Computed values

MoOF4* + B* → MoOF3* + BF* on Mo(110) / harmonic transition-state theory on r²SCAN+rVV10//rev-vdW-DF2 (remark: the same calculation in rev-vdW-DF2 missed its lab check on barriers) / log10 of the forward rate constant in site⁻¹ s⁻¹ at 200 °C and unit coverages: 5.3 / log10 of the forward rate constant in site⁻¹ s⁻¹ at 300 °C and unit coverages: 6.6 / log10 of the forward rate constant in site⁻¹ s⁻¹ at 400 °C and unit coverages: 7.6 / log10 of the reverse reaction rate per site in s⁻¹ at unit coverages and 300 °C: -1.0
the reaction CHCHCHCHC* → CCHCHCHC* + H* on Ru(10-11) / harmonic transition-state theory on RPBE//rev-vdW-DF2 / log10(k_f/s⁻¹) at 200 °C: 10.6 / log10(k_f/s⁻¹) at 300 °C: 11.2 / log10(k_f/s⁻¹) at 400 °C: 11.5 / log10 of the reverse reaction rate per site in s⁻¹ at unit coverages and 300 °C: 7.4
reaction Rh(cod)(Cp)* + O* → Rh(cod)* + cyclo[CH(O)CHCHCHCH]* on Rh(111) precovered with 5.1 O per nm², 1.57 nm² cell, cod: 1,5-cyclooctadiene / harmonic transition-state theory on rev-vdW-DF2 (remark: this method missed its lab check on clean surfaces' barriers; the path may rise further; only an estimate, as no saddle converged; may be too fast, as any rise to the separated fragments isn't counted) / log10 of the forward rate constant in site⁻¹ s⁻¹ at 200 °C and unit coverages: 0.0 / log10 of the forward rate constant in site⁻¹ s⁻¹ at 300 °C and unit coverages: 2.2 / log10 of the forward rate constant in site⁻¹ s⁻¹ at 400 °C and unit coverages: 3.7